{"formula": "YSnSbO6", "sg": "P321", "xc": "a calculation of effective masses (r2SCAN on HSE06's structure, without spin-orbit coupling)", "energy separation between the VBM and the opposite-spin valence band edge [eV]": 0.00}
{"formula": "CdSnO3", "sg": "Pnma", "xc": "a calculation of effective masses (r2SCAN on HSE06's structure, without spin-orbit coupling)", "energy separation between the VBM and the opposite-spin valence band edge [eV]": 0.00, "average effective mass of the heavier carrier (r2SCAN) [m_0]": 2.55}
{"formula": "ottemannite Sn2S3", "sg": "Pnma", "xc": "a calculation of effective masses (r2SCAN on HSE06+D3's structure, without spin-orbit coupling)", "energy separation between the VBM and the opposite-spin valence band edge [eV]": 0.00}
{"formula": "AuGaS3", "sg": "Pmma", "xc": "a calculation of effective masses (r2SCAN on HSE06+D3's structure, without spin-orbit coupling)", "energy separation between the VBM and the opposite-spin valence band edge [eV]": 0.00}
{"formula": "ScTeI", "sg": "Pmmn", "xc": "r2SCAN+D4", "energy separation between the VBM and the opposite-spin valence band edge [eV]": 0.00}
{"formula": "ilmenite-type ZnGeO3", "sg": "R-3", "xc": "a calculation of effective masses (r2SCAN on HSE06's structure, without spin-orbit coupling)", "energy separation between the VBM and the opposite-spin valence band edge [eV]": 0.00}
{"formula": "BaGa2O4", "sg": "Cm", "xc": "a calculation of effective masses (r2SCAN on HSE06's structure, without spin-orbit coupling)", "energy separation between the VBM and the opposite-spin valence band edge [eV]": 0.00}
{"formula": "BiCuOS", "sg": "P4/nmm", "xc": "a calculation of effective masses (r2SCAN on HSE06's structure, without spin-orbit coupling)", "energy separation between the VBM and the opposite-spin valence band edge [eV]": 0.00, "average effective mass of the heavier carrier (r2SCAN) [m_0]": 1.02}
{"formula": "YCuW2O8", "sg": "P2/c", "xc": "a calculation of effective masses (r2SCAN on HSE06's structure, without spin-orbit coupling)", "energy separation between the VBM and the opposite-spin valence band edge [eV]": 0.00}
{"formula": "GaSiSe3", "sg": "R-3", "xc": "a calculation of effective masses (r2SCAN on HSE06+D3's structure, without spin-orbit coupling)", "energy separation between the VBM and the opposite-spin valence band edge [eV]": 0.00}
{"formula": "ilmenite-type CdGeO3", "xc": "a calculation of effective masses (r2SCAN on HSE06's structure, without spin-orbit coupling)", "energy separation between the VBM and the opposite-spin valence band edge [eV]": 0.00}
{"formula": "LiZnBO3", "sg": "C2/c", "xc": "a calculation of effective masses (r2SCAN on HSE06's structure, without spin-orbit coupling)", "energy separation between the VBM and the opposite-spin valence band edge [eV]": 0.00}
{"formula": "PbGeTeO6", "sg": "P312", "xc": "a calculation of effective masses (r2SCAN on HSE06's structure, without spin-orbit coupling)", "energy separation between the VBM and the opposite-spin valence band edge [eV]": 0.00}
{"formula": "Li5Al3Si2P2", "sg": "P-4m2", "xc": "a calculation of effective masses (r2SCAN on HSE06's structure, without spin-orbit coupling)", "energy separation between the VBM and the opposite-spin valence band edge [eV]": 0.00, "average effective mass of the heavier carrier (r2SCAN) [m_0]": 0.39}